Computed values

Task: estimate the r²SCAN result for extra O atom at an interstitial site near the amorphous La2O3/amorphous SiO2 interface (1.8 Å into the amorphous La2O3 from interface 1, bonded to 4 La at charge +2, bonded to 4 La at charge -2) (remark: one site in one model; a metastable level in HSE06; includes a wider rearrangement of the stack; the defect moves or rebonds away from this site; not converged with the cell's size; the same calculation in HSE06 missed its lab check).
Answer: transition level above valence band of amorphous La2O3 (0/-1) 1.39 eV and transition level above valence band of amorphous La2O3 (-1/-2) 0.56 eV